Calculated properties

r2SCAN predicts that HfTa3Cr8 (P3m1) has a Hf 5d orbital occupancy per atom of 3.1, a DOS-weighted average of E − E_F over occupied Hf 5d states of -2.22 eV, a Ta 5d orbital occupancy per atom of 3.9, a DOS-weighted average of E − E_F over occupied Ta 5d states of -2.35 eV, a Cr 3d orbital occupancy per atom of 5.2 and a DOS-weighted average of E − E_F over occupied Cr 3d states of -2.02 eV.
r2SCAN predicts that Hf5MnSn2 (I4/mcm) has a first-neighbor distance r(Hf–Hf) of 2.74 angstrom, a first-neighbor distance r(Hf–Mn) of 2.74 angstrom, a first-neighbor distance r(Mn–Mn) of 2.74 angstrom and a first-neighbor distance r(Hf–Sn) of 2.90 angstrom.
r2SCAN+rVV10 gives Rb2Cu2ZrSe4 (C2/m) an absorption cross section per particle volume (C_abs/V) for a small sphere immersed in water, 400 to 700 nm of 12 μm²/μm³ and an absorption cross section per particle volume (C_abs/V) for a small sphere immersed in water, 700 to 1350 nm of 1.5 μm²/μm³.
r2SCAN predicts that NbV5C3 (C2/m) has an imaginary dielectric function ε_2 (interband only) at 0.5 eV of 62, an imaginary dielectric function ε_2 (interband only) at 0.75 eV of 40, an imaginary dielectric function ε_2 (interband only) at 1 eV of 35, an imaginary dielectric function ε_2 (interband only) at 1.25 eV of 32, an imaginary dielectric function ε_2 (interband only) at 1.5 eV of 27 and an imaginary dielectric function ε_2 (interband only) at 2 eV of 22.
r2SCAN gives Fe2Co3Pt3 (Pmmm) a ΔE_f of -0.22 eV atom⁻¹.
r2SCAN+U predicts that CoAs2O6 (P-31m) has a Pugh ratio (K/G) of 1.96, a v_l of 7.08 km/s, a transverse wave speed c_T of 3.90 km/s, a mean acoustic wave velocity of 4.35 km/s, a Θ_D of 603 K and a minimum lattice contribution to the thermal conductivity of 1.8 W/mK.
HSE06 predicts that Mg4P6N12Se (I-43m) has a computed band gap E_g of 6.30 eV.
r2SCAN+rVV10 predicts that Y4GaPTe2 (P2/m) has an elastic constant C44 of 57.5 GPa, an elastic constant C55 of 55.9 GPa, an elastic constant C66 of 44.0 GPa, an elastic constant C15 of -18.3 GPa, an elastic constant C25 of 22.7 GPa and an elastic constant C35 of 0.4 GPa.
r2SCAN+SOC gives MgNi3 (R-3m) a MAE density of 0.37 MJ/m³, an E_MAE of 0.039 meV per magnetic atom, a magnetocrystalline anisotropy field μ₀H_A of 3.4 T, a dimensionless magnetic hardness (κ) of 2.47, a theoretical maximum energy product of 15 kJ/m³ and a spin magnetisation of 0.28 T.
r2SCAN predicts that BaCaSn3 (P42/mmc) has an EFG tensor eigenvalue V_zz for Ba of 5.22 ×10²¹ V/m², an EFG asymmetry parameter η at the Ba site of 0.00, a magnitude of the Ba quadrupole coupling constant of 29.8 MHz, a highest-frequency Ba NQR line of 14.9 MHz, an EFG tensor eigenvalue V_zz for Ca of 2.05 ×10²¹ V/m² and an EFG asymmetry parameter η at the Ca site of 0.08.
r2SCAN+U predicts that Ni3TeO6 (P21/c) has a bulk modulus of 161 GPa.
r2SCAN predicts that Ca5PdAg2 (Pbam) has an average Bader volume of Ca of 17.2 Å3, an average Bader volume of Pd of 49.2 Å3 and an average Bader volume of Ag of 48.0 Å3.